DFT results

PBE predicts that Ir3NiGe2Si2 (space group Fmm2, #42) has a mean distance from Ir to its 10 nearest neighbours of 2.709 Å.
PBE gives IrNiGeSi (space group Pmm2, #25) a mean distance from Ir to its 10 nearest neighbours of 2.671 Å.